First-principles data

* Mg2ZnN2(110) slab (I4/mmm), 6.6 Å film: HSE mean nearest-neighbour distance 1.955 Å, z_max − z_min of the slab's atomic positions 4.908 Å, minimum interatomic distance 1.833 Å